Calculated properties

Within PBEsol, L10 AuCu (P4/mmm, no. 123) (-4.5% (100) biaxial strain) is found to have a N(E) within ~0.2 eV of E_F of 0.262 states/eV per atom, a ⟨v_F⟩ of 11.71 10⁵ m/s and a mean in-plane stress σ_∥ (positive = tensile) of -4.507 GPa.
Within AM05, LiMgNiPb (F-43m) is found to have a N(E) within ~0.2 eV of E_F of 0.335 states/eV per atom and a ⟨v_F⟩ of 7.755 10⁵ m/s.
Y3CoC4 (C2/m, no. 12) (cell parameters taken from Ca3CoC4) was studied in r2SCAN+rVV10, where its N(E) within ~0.2 eV of E_F equals 0.343 states/eV per atom.
Within v2-sregTM, Ni2In3 (P-3m1) is found to have a N(E) within ~0.2 eV of E_F of 0.340 states/eV per atom.
MnAg2Sn (Fm-3m, no. 225) was studied in optB86b-vdW+SOC, where its N(E) within ~0.2 eV of E_F equals 0.366 states/eV per atom, its maximum spin magnetic moment on a single atom equals 3.883 μ_B and its largest orbital moment magnitude on any atom equals 0.016 μ_B.
Within r2SCAN, BaCrF6 (Fm-3m, no. 225) (cell parameters taken from SrCrF6) (remark: doubtful: the run may have ended in a false, metastable or unconverged electronic or spin state) is found to have a N(E) within ~0.2 eV of E_F of 0.973 states/eV per atom and a spin polarization near the Fermi level of 100 %.
Co3AgAl4 (Im-3m, no. 229) was studied in PBEsol, where its N(E) within ~0.2 eV of E_F equals 0.509 states/eV per atom, its spin polarization near the Fermi level equals 20.07 %, its Hill shear modulus equals 76.81 GPa, its Young's modulus (Voigt–Reuss–Hill average) equals 199.8 GPa, its elastic constant C11 equals 217.7 GPa and its elastic constant C12 equals 141.4 GPa.
Within HSE06, IrNi3SiGe (P-6m2, no. 187) is found to have a N(E) within ~0.2 eV of E_F of 0.365 states/eV per atom.
Within PBEsol, CuIn5 (P4/mmm, no. 123) (ε_biax = -4.5% in the (100) plane, all other strains zero) is found to have a N(E) within ~0.2 eV of E_F of 0.431 states/eV per atom, an E_strain of 35.83 meV/atom and a mean in-plane stress σ_∥ (positive = tensile) of -6.524 GPa.
MgAgPt3Si (R3m, no. 160) was studied in PBEsol, where its N(E) within ~0.2 eV of E_F equals 0.283 states/eV per atom.
Within HSE06, PuGe3 (Pm-3m, no. 221) (remark: not the ground state) is found to have a N(E) within ~0.2 eV of E_F of 0.611 states/eV per atom, a spin polarization near the Fermi level of 22.18 % and a maximum spin magnetic moment on a single atom of 4.792 μ_B.
Within HISS, MnAu3Al (P21/m) is found to have a N(E) within ~0.2 eV of E_F of 0.217 states/eV per atom, a spin polarization near the Fermi level of -18.54 % and a maximum spin magnetic moment on a single atom of 4.510 μ_B.
GaAs (P2/m, no. 10) was studied in HSE06, where its N(E) within ~0.2 eV of E_F equals 0.383 states/eV per atom and its ⟨v_F⟩ equals 14.49 10⁵ m/s.
Sn5C4O (Immm) (+3% biaxial strain in the (001) plane) was studied in PBEsol, where its N(E) within ~0.2 eV of E_F equals 0.171 states/eV per atom, its E_strain equals 23.64 meV/atom and its mean in-plane stress σ_∥ (positive = tensile) equals 8.763 GPa.
Measurements on Pt (Fm-3m) find a shear modulus of 61 GPa (polycrystal, 291 K, pure, cast), a Young's modulus of 167 GPa (thin rod), a C11 of 346.7 GPa (single crystal, 300 K) and a C12 of 251 GPa (cubic, single crystal, 298 K). Pt (Fm-3m, no. 225) was studied in vdW-DF-cx, where its N(E) within ~0.2 eV of E_F equals 1.823 states/eV per atom, its ⟨v_F⟩ equals 4.288 10⁵ m/s, its Hill shear modulus equals 63.67 GPa, its Young's modulus (Voigt–Reuss–Hill average) equals 177.7 GPa, its elastic constant C11 equals 348.9 GPa and its elastic constant C12 equals 250.2 GPa.
Zr6C3N (C2) was studied in rVV10, where its N(E) within ~0.2 eV of E_F equals 0.476 states/eV per atom.
LaGe (F-43m, no. 216) was studied in PBEsol, where its N(E) within ~0.2 eV of E_F equals 1.163 states/eV per atom and its total energy with respect to the Cmcm structure equals 930.1 meV/atom.
Within HSE06, ZrCoNiCu (Pmmm, no. 47) is found to have a N(E) within ~0.2 eV of E_F of 0.150 states/eV per atom, a ⟨v_F⟩ of 4.456 10⁵ m/s, a Hill shear modulus of 80.13 GPa, a Young's modulus (Voigt–Reuss–Hill average) of 208.4 GPa, a Poisson's ratio (Voigt–Reuss–Hill average) of 0.300 and a longitudinal wave velocity of the polycrystalline aggregate of 5.683 km/s.
Within HSE12, Hf5Co (Cmmm, no. 65) is found to have a N(E) within ~0.2 eV of E_F of 0.506 states/eV per atom.
YGa2 (P6/mmm) was studied in PBEsol, where its N(E) within ~0.2 eV of E_F equals 0.414 states/eV per atom and its ⟨v_F⟩ equals 6.365 10⁵ m/s.
Within BEEF-vdW, CdTlSbS (R3m, no. 160) is found to have a N(E) within ~0.2 eV of E_F of 0.084 states/eV per atom.
Y2C (R-3m) was studied in MS0, where its N(E) within ~0.2 eV of E_F equals 0.692 states/eV per atom and its ⟨v_F⟩ equals 1.990 10⁵ m/s.
Within r2SCAN+SOC, YPt2B2C (I4/mmm, no. 139) (-1% [001] uniaxial strain) is found to have a N(E) within ~0.2 eV of E_F of 0.329 states/eV per atom, an E_strain of 1.245 meV/atom and a σ_uniaxial (tensile > 0) of -3.159 GPa.
SrYMg4Pt2 (Amm2, no. 38) (-1% [100] uniaxial strain) was studied in r2SCAN+SOC, where its N(E) within ~0.2 eV of E_F equals 0.550 states/eV per atom.